Computed values

[r2SCAN+rVV10] clean Ru(0001) surface, reaction [C2H5O]* + HfCp(NMe2)3 → NMe2* + [C2H5O]Hf(C5H5)(NMe2)2 (HfCp(NMe2)3 = (cyclopentadienyl)tris(dimethylamido)hafnium) at a full inhibitor layer of ethanol (bound by EtOH → C2H5O* + ½ H2; 5.7 per nm²), less one molecule per cell,, simulation cell cross-section 1.57 nm² (remark: not checked against measurements): reaction energy with the products still adsorbed, referenced to the separated reactants = -0.48 eV
[rev-vdW-DF2] reaction Mo(CH2CCH2)Cp(CO)2* → MoCp(CO)2* + CH2CCH2* on Mo(111) (remark: this method puts whole depositions too far uphill): reaction energy with each species adsorbed separately = -0.23 eV
[rev-vdW-DF2//r2SCAN+rVV10] OH-terminated amorphous SiO₂ (4.1 OH nm⁻²), reaction [C4H10O3P]* + Mo(cht)(CO)3 → [C4H10O3P]Mo(cht)(CO)2* + CO (Mo(cht)(CO)3 = tricarbonyl(cycloheptatriene)molybdenum) at a full inhibitor layer of butylphosphonic acid (bound by BuPO3H2 + OH* → PC4H10O3* + H2O; 3.4 per nm²), simulation cell cross-section 1.45 nm² (remark: not checked against measurements; one patch of a glass that a learned potential made; the slab has a lower form): reaction energy with the products still adsorbed, referenced to the separated reactants = 0.85 eV